Calculated properties

1. ScNbSi2O8 (I-4m2, no. 119): derived from the study of a defect (r2SCAN, against HSE06's band edges), and from the study of self-trapping (r2SCAN, with the carrier's self-interaction removed) energy cost of replacing a hole with a proton -1.62 eV
2. RbGa3O5 (Pbcm, no. 57): derived from the study of a defect (r2SCAN, against HSE06's band edges), and from the study of self-trapping (r2SCAN, with the carrier's self-interaction removed) energy cost of replacing a hole with a proton -1.46 eV